LaY<sub>3</sub>Si<sub>4</sub> (No. 8) was studied in DFT-PBEsol, where its bulk modulus B equals 85 GPa.
Within OFR2, Zr<sub>2</sub>AlN (No. 166) is found to have a density of states N(E) averaged over approximately E<sub>F</sub> ± 0.2 eV of 0.377 states/eV per atom and a ⟨v<sub>F</sub>⟩ of 4.596 10⁵ m/s.
Within PET-OMat-S (machine-learned potential), RhPt<sub>2</sub>Ni<sub>2</sub>Al<sub>5</sub> (No. 123) is found to have a formation energy from the elements of -0.84 eV atom⁻¹.
An As<sub>Si</sub> center (4-fold site) in ThRuSi<sub>3</sub> (No. 107) (substituted fraction x = 1/15) was studied in DFT-r2SCAN, where its density of states N(E) averaged over approximately E<sub>F</sub> ± 0.4 eV equals 0.357 states/eV per atom.
Ta<sub>2</sub>Mn(001) surface (No. 139) (4.8 Å thick) was studied in DFT-r2SCAN, where its calculated energy band gap equals 0.00 eV.
N substituting for O in RuO2 (P42/mnm) (1 in 16) was studied in DFT-r2SCAN, where its ΔE<sub>sub</sub> equals 2.56 eV.
CaAg2SiSe4 (I222) was studied in SevenNet-0 (machine-learned potential) (remark: without LO-TO splitting), where its ω<sub>max</sub>(Γ) equals 370 1/cm.
Within PBEsol+D3, a 2D form of InSbO<sub>3</sub> (No. 148) (layer count 3) is found to have a CBM depth below vacuum of 2.31 eV.
Within DFT-r2SCAN, BaCu2Al (P63/mmc) is found to have a mean atomic volume of 23.0 Å³ per atom.
Within DFT (LDA), a 2D form of ZrTi<sub>2</sub>SnSe<sub>8</sub> (No. 12) (layer count 2) is found to have a work function of 5.87 eV.
Within DFT-HSE06, the (10-10) surface of La3NiSn (P63/mmc) (19.2 Å film) is found to have a density of states N(E) averaged over approximately E<sub>F</sub> ± 0.2 eV of 0.777 states/eV per atom.
Within vdW-DF, an Al<sub>Hg</sub> center (next to 2 Se and 2 Te) in ordered Cd<sub>0.6</sub>Hg<sub>0.4</sub>Se<sub>0.8</sub>Te<sub>0.2</sub> (No. 1) (substituted fraction x = 1/6) (remark: doubtful: it includes the strain energy of another functional's geometry) is found to have a ΔE<sub>sub</sub> of -1.07 eV.